intermetallic LiEr₃In₄ (space group P4/mmm); r2SCAN+rVV10; compression modulus: 61 GPa
SrLaNiRuO₆ (space group Pc); DFT (r2SCAN); ρ: 6.62 g/cc; energy above the lowest-energy combination of other phases: -26 meV atom⁻¹; cohesive energy per atom: 5.69 eV/atom
cesium molybdenum telluride Cs₃Mo₁₅Te₁₇ (space group P6₃/m); r2SCAN+rVV10; enthalpy of formation: -0.49 eV/atom
cesium praseodymium scandium oxide Cs₂₄Pr₇ScO₂₄ (space group Cm); r2SCAN0; enthalpy of formation: -1.96 eV/atom